Calculated properties

crystal; space group; case; theory; remark; result
Ti2Sn2SSe7; Cm; sheet, 2 layers; DFT-r2SCAN; -; electronic density of states near the Fermi level (within about 0.2 eV) 0.184 states/eV per atom
rhombohedral LaCaPTe; No. 160; neutral La on the Ca site, 28-atom cell; BEEF-vdW; -; "calculated maximum gap around the Fermi energy 0.891 eV; calculated electronic gap between occupied and empty levels 0.000 eV"
HfNb17C15; Cm; -; WC; -; electronic density of states near the Fermi level (within about 0.4 eV) 0.332 states/eV per atom
monoclinic GaFe₂Y₂; No. 10; -; DFT-r2SCAN; -; calculated electronic band gap 0.0 eV
Pt3Ni4Al7; P4/mmm; -; MACE-MPA-0 (machine-learned potential); -; "single-crystal elastic constant C44 92.42 GPa; Poisson's ratio νH in the Hill approximation 0.377"
monoclinic BiNa₂SbO₄; No. 5; -; r2SCANh; -; "calculated maximum gap around the Fermi energy 2.065 eV; calculated electronic gap between occupied and empty levels 2.065 eV"
AgIn2PSe2; I-4m2; (100) surface, 4.2 Å film; GW (G₀W₀@r2SCAN); -; calculated lowest direct bandgap 2.015 eV
tetragonal Ru₂MoHf₃(110); No. 123; 4.5 Å film; optB88-vdW; -; calculated electronic band gap 0.0 eV
hexagonal GaSe (gallium monoselenide); No. 187; Ga-site Mg (site 1 of 2), 1 in 16; vdW-DF; doubtful: it includes the strain energy of another functional's geometry; ΔE_sub -0.1 eV
AgCu2Al4; R-3m; -; PET-OMAD-S (machine-learned potential); -; formation energy per atom 0.0 eV/atom
Fe2Rh8Zn2SnPb3; I4/mmm; -; DFT-HSE06; -; calculated electronic band gap 0.0 eV
GaZr₄Si; -; film with its surfaces parallel to the (101) planes, about 8 Å thick (on the ordered crystal's own axes); DFT-r2SCAN; -; work function Φ 3.5 eV